{"formula": "ZnCd3O4", "sg": "P-43m", "xc": "PBE", "mass density [g/cm3]": 6.162, "average nearest-neighbor distance [angstrom]": 2.093, "cell length a [angstrom]": 5.010, "mean interatomic distance between cadmium and its 4 nearest neighbouring atoms [angstrom]": 2.226, "mean interatomic distance between zinc and its 4 nearest neighbouring atoms [angstrom]": 2.013}